Calculated properties

vdW-DF2 gives RuCp2 adsorbed on bare β-Mo2N(001) (coverage 0.69 per nm², intact) (remark: partly dissociated, with a bond stretched by over 18%; the surface is metastable, as it has a lower form; a bond of the surface opens) a shortest adsorbate–surface Ru–Mo distance of 2.54 Å.